Simulation summary

formula	space group	case	theory	remark	result
an adatom of O on free-standing monolayer 1T-SnS2	-	-	HSE06 hybrid DFT	the same atoms are lower as another defect; such sites, shapes and spins missed their lab check	net spin moment (charge +2) 0.0 μB; distance from the O atom to its nearest neighbour, S (charge +2) 1.54 Å; Bader charge of the O atom (charge +2) -1.29 e; net spin moment (charge +1) 1 μB; distance from the O atom to its nearest neighbour, S (charge +1) 1.54 Å; Bader charge of the O atom (charge +1) -1.30 e
gaseous HfCp2(OiPr)2	-	-	PBE0-D3(BJ)	-	dipole moment 0.62 D; HOMO energy -6.33 eV; calculated HOMO-LUMO gap 6.07 eV; zero-point energy 957.1 kJ/mol; standard entropy at 298 K 631 J/(mol K); harmonic wavenumber of the strongest infrared band 816 cm-1
F interstitial in an amorphous In-Zn mixed oxide (In:Zn = 1:2 by moles of metal)	-	at a site where it rests at charge -1 as a fluoride ion, with F bonded to In at 2.21 Å, In at 2.26 Å, Zn at 2.28 Å, Fermi level at the conduction band minimum, against ½F2	HSE06 hybrid DFT	a learned potential made the glass; not checked against measurements; one site in one model	formation energy (charge -1) -2.77 eV
the gas-phase dissociative ionization e⁻ + Zr(NMe2)(OH)2 → Zr(NMe2)(OH)⁺ + OH + 2 e⁻	-	-	CCSD(T)//ωB97X-D3(BJ)	not checked against measurements	thermochemical threshold energy at 0 K 11.45 eV
rutile TiO$_2$ supercell (8 formula units) with 4 Ge substituting for Ti	-	one quasi-random cell, stress-free, space group Cm, the ideal rutile cell's axes a ≤ b	PBEsol on r2SCAN+rVV10 geometries	not checked against measurements	mean Born effective charge of O along a -2.56 e; mean Born effective charge of O along b -2.56 e; mean Born effective charge of O along c -2.95 e
hydroxylated (-111) face of monoclinic-phase HfO$_2$ with singly coordinated OH at 2.3 nm⁻² and bridging OH at 2.3 nm⁻²	-	gain peak (mostly the O-C stretch of C bonded to Mo and O; the lower in wavenumber of 2 such) in the infrared difference spectrum (after less before, reacting groups only, field normal to the surface, 20 cm-1 line width) of the step Mo(CO)6 → Mo(CO)5* + CO, 1.3 nm² cell	r2SCAN+rVV10	not checked against measurements; the product may have lower forms	infrared intensity gained (per cell, as that of one line of the same height) 34 km/mol
gas-phase ion-pair process e⁻ + IrF(NH$_2$) → IrF⁺ + NH$_2$⁻ + e⁻	-	-	B2GP-PLYP-D3(BJ)//ωB97X-D3(BJ)	not checked against measurements; a ground state's spin is unsure; spin-contaminated	thermochemical threshold energy at 0 K 12.52 eV
a-In–Ga–Zn–O with cation ratio In:Ga:Zn = 10:1:1	-	O atom (bonded to 4 In; 2.88 Å from the defect) at an O vacancy holding one H (charge -1; as H on metal; the missing O was bonded to 4 In; nearest metals In at 2.2 Å, In at 2.2 Å, In at 2.2 Å, In at 2.3 Å and In at 3.6 Å)	LAK on r2SCAN geometries	such values missed their lab check; a learned potential made the glass; it may ionize in a larger cell; metals trap two of the electrons, and in HSE06 such forms are almost never as stable as charge +1	quadrupole coupling C_Q of ¹⁷O -0.58 MHz
Si nitride Si-N bond cleavage by OH⁻ (Si(NH$_2$)(OH)$_2$-N(SiH$_3$)$_2$ cluster, aqueous phase)	-	3 further explicit waters, etchant at 1 mol/L, associative path	ωB97M-V/SMD//B3LYP-D4	this method missed its lab check	electronic energy of the third intermediate relative to the separated reactants (adduct) -81.2 kJ/mol; electronic energy of the fourth transition state relative to the separated reactants (Si-N breaks) -40.4 kJ/mol; electronic energy of the product complex relative to the separated reactants -103.7 kJ/mol
wurtzite CdSe	#186	interstitial Cl atom (Cl$_{\mathrm{i}}$), with the pure elements as reservoirs	rev-vdW-DF2 with HSE06 band edges	a lower state may be missing; the guest may have taken a host atom's site; not checked against measurements	formation energy with Fermi level in mid gap 0.32 eV; most stable charge with Fermi level in mid gap 1 e
the gas-phase reaction ZnH(NEt2) → Zn(NEt2) + H	-	-	a collision-limit estimate on CCSD(T)//PBE0-D3(BJ)	not checked against measurements	log10 of an upper bound on the high-pressure rate constant in s⁻¹ (200 °C) -22.0; log10 of an upper bound on the high-pressure rate constant in s⁻¹ (300 °C) -15.2; log10 of an upper bound on the high-pressure rate constant in s⁻¹ (400 °C) -10.4
amorphous SiO2 with 4.1 OH per nm²	-	tricarbonyl(trimethylenemethane)ruthenium adsorbed on a full inhibitor layer of (3-aminopropyl)triethoxysilane (bound by APTES + H* → SiC7H18NO2* + C2H6O; 1.4 per nm²), 1.45 nm² cell, gas at 10 Pa	transition-state theory on r2SCAN+rVV10	not checked against measurements; one patch of a glass that a learned potential made; the slab has a lower form; with estimated vibrations	log10 of the equilibrium fractional coverage by the intact molecule, ignoring reactions (250 °C) -8.3